Compound	Symmetry	Functional	Remark	Result
Tl$_7$Pb$_{15}$Bi$_5$O(10$\bar{1}$1) surface	R3m	r2SCAN meta-GGA	on the O side of (10−11), with the saddle 0.10 eV below the gas	barrier to splitting gaseous H2O in r2SCAN 0.00 eV
Mg$_5$Ga$_2$O$_8$	Immm	HSE06 hybrid DFT	-	volume 9.7 Å³/atom
BaHg3ZnTe5	P213	r²SCAN+rVV10	-	density 7.07 g/cm³; cohesive energy 2.46 eV/atom
Be$_3$BN$_3$	P6$_3$/mmc	DD-RSH-CAM	-	theoretical band gap 4.94 eV
Ca$_2$HfO$_4$	Pbam	HSE06 hybrid DFT	-	volume 13.2 Å³/atom
Ba3Bi2Zn2Sc2O5	I4/mmm	r2SCAN meta-GGA	-	net magnetic moment 0.00 μB/atom
Li$_3$RuIr$_6$	P$\bar{6}$m2	r²SCAN+rVV10	-	net magnetic moment 0.00 μB/atom
Hf$_3$ZrO$_8$	P$\bar{1}$	HSE06 hybrid DFT	-	theoretical band gap 5.51 eV